{"compound": "Ti3CSe3", "space_group": "#11", "method": "DFT-r2SCAN", "ρλ figure of merit along the worst transport axis [×10⁻¹⁶ Ω m²]": 377}